First-principles data

With r2SCAN, we obtain for YCoRuP2 [#119] an electron occupation of the 3p subshell per phosphorus atom of 3.5 and an occupied P 3p band center relative to the Fermi level of -5.55 eV. Calculations on K2HgCdBr6 [#146] with r2SCAN+rVV10 yield an electron occupation of the 3p subshell per potassium atom of 6.0, a normalized first moment of the occupied K 3p projected density of states about the VBM of -12.21 eV, an electron occupation of the 5d subshell per mercury atom of 10, a normalized first moment of the occupied Hg 5d projected density of states about the VBM of -5.69 eV, an electron occupation of the 4d subshell per cadmium atom of 10 and a normalized first moment of the occupied Cd 4d projected density of states about the VBM of -7.41 eV. With r2SCAN+rVV10, we obtain for CsKSnTeSe2 [#2] an electron occupation of the 5p subshell per cesium atom of 6.0, a normalized first moment of the occupied Cs 5p projected density of states about the VBM of -7.83 eV, an electron occupation of the 3p subshell per potassium atom of 6.0, a normalized first moment of the occupied K 3p projected density of states about the VBM of -13.26 eV, an electron occupation of the 5s subshell per tin atom of 1.3 and a normalized first moment of the occupied Sn 5s projected density of states about the VBM of -7.58 eV. Calculations on CuPd3Se6 [#146] with r2SCAN yield an electron occupation of the 3d subshell per copper atom of 9.6, an occupied Cu 3d band center relative to the Fermi level of -2.89 eV, an electron occupation of the 4d subshell per palladium atom of 8.8, an occupied Pd 4d band center relative to the Fermi level of -3.74 eV, an electron occupation of the 4p subshell per selenium atom of 4.4 and an occupied Se 4p band center relative to the Fermi level of -3.47 eV. With r2SCAN, we obtain for Ni9SnGe2 [#123] an electron occupation of the 4s subshell per germanium atom of 1.5, an occupied Ge 4s band center relative to the Fermi level of -9.78 eV, an electron occupation of the 4p subshell per germanium atom of 3.0 and an occupied Ge 4p band center relative to the Fermi level of -4.93 eV. Calculations on K3TmSi2O7 [P63/mcm] with r2SCAN yield an electron occupation of the 3p subshell per potassium atom of 6.0, a normalized first moment of the occupied K 3p projected density of states about the VBM of -11.96 eV, an electron occupation of the 5d subshell per thulium atom of 1.3, a normalized first moment of the occupied Tm 5d projected density of states about the VBM of -2.78 eV, an electron occupation of the 3p subshell per silicon atom of 0.9 and a normalized first moment of the occupied Si 3p projected density of states about the VBM of -3.74 eV. With r2SCAN, we obtain for YPd3Sn2 [#194] an electron occupation of the 5p subshell per tin atom of 2.7 and an occupied Sn 5p band center relative to the Fermi level of -3.52 eV. With r2SCAN+rVV10, we obtain for C9H10N3O9Sm [#2] an electron occupation of the 2p subshell per nitrogen atom of 3.3, a normalized first moment of the occupied N 2p projected density of states about the VBM of -4.74 eV, an electron occupation of the 1s subshell per hydrogen atom of 0.5 and a normalized first moment of the occupied H 1s projected density of states about the VBM of -6.35 eV.